Calculated properties

Task: estimate the r2SCAN+D3(BJ)-ATM result for a neutral As-site vacancy (VAs) (site 4 of 7) in In4GaAl2As7 in No. 8 (42-site supercell, all Δμ = 0 relative to the elemental phases) (remark: doubtful).
Answer: defect formation energy 3.06 eV

Task: estimate the PBEsol result for TiTa2W8(001) surface in No. 12 (slab thickness = 13.7 Å).
Answer: calculated band gap 0.00 eV

Q: What does PBEsol give for Pd9ZnBi2 in No. 123?
A: The density of states within about 0.4 eV of the Fermi level is 0.489 states/eV per atom.

Q: What does LDA give for Ti6C2N(101) surface in No. 136 (slab thickness = 8.7 Å) (remark: doubtful: it includes the strain energy of another functional's geometry)?
A: The surface energy is 3.20 J/m2.